First-principles data

r²SCAN gives Ti2W3Ni (space group C2, no. 5) (under an applied pressure of 8 GPa) a maximum first-shell bond length around titanium of 2.985 Å and a ΔV/V0 of -3.457 %.

HSE gives Pt2ZnGe2 (space group P-3m1, no. 164) (under an applied pressure of 2 GPa) a calculated band gap of 0.00 eV.

r2SCAN+D3(BJ) predicts that C7H5Br2NO2 (space group P-1, no. 2) (under an applied pressure of 3 GPa) (remark: doubtful) has a me* of 5.02 m0.

BEEF-vdW predicts that Zr2TaNbGe2 (space group Immm, no. 71) has a calculated band gap of 0.00 eV.

GGA-PBEsol gives Sc4ZrS (space group C2/c, no. 15) (under an applied pressure of 1 GPa) a cell volume per atom of 21.7 A^3/atom.

GW (G0W0 from r2SCAN) gives Hf2Te3SCl4 (space group Cm) a calculated band gap of 1.76 eV.

r²SCAN gives ZrAu2Al (space group Fm-3m, no. 225) a Hill-averaged Poisson ratio of 0.432, a polycrystalline longitudinal sound velocity of 3.895 km/s, a shear sound speed (polycrystalline) of 1.344 km/s and a θD from elastic constants of 173.5 K.

GGA-PBEsol predicts that Ca2HgO2Br2 (space group C2/m) has a directionally averaged hole effective mass (harmonic mean) of 1.096 m0.

HISS predicts that N-Nb2O5 (ε_biax = +3% in the (100) plane) has a calculated band gap of 3.47 eV. Measurements on unstrained Nb2O5 (phase not stated) find a band gap of 3.4 eV (approximate).

MACE-MPA-0 (machine-learned potential) predicts that MgCd2HgS4 (space group I-42m) (+1.6% uniaxial strain along [100], other dimensions held) has an energy relative to the unstrained structure of 1.217 meV/atom and a uniaxial stress (tension positive) of 0.948 GPa.

WC gives CoPd3Ni4 (space group I4/mmm, no. 139) an electronic DOS in a window of about ±0.2 eV centered on the Fermi energy of 1.358 states/eV per atom, a spin polarization near the Fermi level of -75.18 % and a maximum site-projected spin moment of 1.876 μ_B.

r2SCAN0 predicts that C16Co2F24Se8 (space group P-1, no. 2) (using the C16Co2F24S8 cell parameters) (remark: doubtful: the run may have ended in a false, metastable or unconverged electronic or spin state) has a calculated minimum direct band gap of 1.202 eV and a maximum site-projected spin moment of 1.187 μ_B.

r²SCAN predicts that Ti3Se4 (space group C2/m, no. 12) (+1.2% shear deformation between [010] and [001]) (remark: doubtful) has a total magnetic moment per atom of 0.06 Bohr magnetons per atom.

SevenNet-l3i5 (machine-learned potential) predicts that Pt2NiSn (space group P4/mmm) (remark: without LO-TO splitting) has a maximum zone-center phonon frequency (no LO-TO splitting) of 187 cm-1.

optB88-vdW predicts that NbSn2 (space group Fddd, no. 70) (using the WSn2 cell parameters) has an electronic DOS in a window of about ±0.4 eV centered on the Fermi energy of 0.522 states/eV per atom.

HSE predicts that Ag7Pb3 (space group C2/m, no. 12) has a formation energy per atom of 0.07 eV atom⁻¹.